Computed values

When the reaction B(CH3)3(g) → B(CH3)2* + CH3* (dissociative adsorption) at two neighbouring top atoms (bare C and bare C) on (111) surface of diamond covered with hydrogen except at the reaction site (surface cell area 0.88 nm²) is calculated with r2SCAN+rVV10, the qB(reacting B, TS) is 1.86 e.
We ran a mean-field microkinetic model on rev-vdW-DF2 (worse than guessing on published processes) on the Ru(chd)(CO)3/HCOOH thermal ALD process for Ru on Ru(10-15) (doses: 10 Pa for 2 s then 100 Pa for 10 s, with 5 s purges, chd: 1,3-cyclohexadiene) (remark: this model missed its lab check; every site acts as a step edge in the model; the precursor already loosens a ligand as it lands; the model has no sink for the precursor's carbon, so any that stays limits growth; no growth of Ru; that may be false, as this functional puts deposition too far uphill) and found that its net Ru atom uptake per ALD cycle at 100 °C is 0.042 atoms/nm².